First-principles data

According to hybrid DFT (HSE06), a near-interface Ge vacancy in SiO2/Ge(001) (site with 4 bonded Ge neighbours, 7.7 Å into Ge from interface 1) (remark: one site in one model; not converged with the cell's size; this method missed its lab check) has a vertical level above valence band of Ge (charge -1 to -2) of 0.31 eV, a relaxation energy after the vertical transition (charge -1 to -2) of 0.18 eV, a vertical level above valence band of Ge (charge -2 to -1) of 0.01 eV, a relaxation energy after the vertical transition (charge -2 to -1) of 0.13 eV and a mass-weighted displacement ΔQ between the charge states (-1/-2) of 3.9 amu^½ Å.
At the hybrid DFT (HSE06) level, a Ge vacancy near the interface of HfO2 on Ge(001) (1.8 Å into the Ge from interface 1, the upper (001) face of Ge against HfO2, at a site bonded to 4 Ge) (remark: one site in one model; one charge is only metastable; includes a wider rearrangement of the stack; not converged with the cell's size; this method missed its lab check; includes rebonding) shows a vertical level above valence band of Ge (charge -3 to -2) of 0.81 eV, a relaxation energy after the vertical transition (charge -3 to -2) of 1.26 eV and a mass-weighted displacement ΔQ between the charge states (-2/-3) of 29.4 amu^½ Å.
According to hybrid DFT (HSE06), interstitial O near the GeO2/Ge(001) interface (1.2 Å into Ge from interface 1, 2 Ge bonds at q = 0, 2 Ge bonds at q = -2) (remark: one site in one model; one charge is only metastable; its rebonding leaves an atom further out short of a bond; not converged with the cell's size; its depth differs with its charge; this method missed its lab check; includes rebonding) has a vertical level above valence band of Ge (charge -1 to 0) of -0.12 eV, a relaxation energy after the vertical transition (charge -1 to 0) of 1.72 eV and a mass-weighted displacement ΔQ between the charge states (0/-1) of 20.9 amu^½ Å.